We ran r2SCAN+rVV10 on CdI2-type zirconium(IV) selenide and found that its total magnetic moment per atom is 0.00 μB per atom.

When ZnAu2RhO4 in P2/m (compare: mixture) is calculated with PBE against the same mixture, the formation energy from competing phases (GGA-PBE) is 17 meV atom⁻¹.

We ran DFT (PBE) on LaIrAl2Si in I4mm and found that its D_calc is 7.03 g/cc, its atomization energy per atom is 5.44 eV per atom and its electronic DOS g(EF) is 0.45 per eV per atom.

We ran r2SCAN+rVV10 on Cs1 I5 La2 in I4/mcm and found that its cell volume per atom is 39.4 Å^3/atom.